Calculated properties

With rev-vdW-DF2, we obtain for an ordered monolayer of the thiol C12H10S (R-SH → RS* + ½ H2, R = biphenyl-4-yl) on pristine Au(111) (3.43 molecules per nm², 1 per cell) (remark: not checked against measurements; without the herringbone reconstruction) a work function of the uncoated surface of 5.47 eV.
Calculations on an ordered monolayer of the thiol C2H6S (R-SH → RS* + ½ H2, R = ethyl) on pristine Ag(111) (3.97 molecules per nm², 2 per cell) with optB88-vdW on rev-vdW-DF2 geometries (remark: not checked against measurements; noisy by about 0.05 eV) yield a work function of the uncoated surface of 4.81 eV.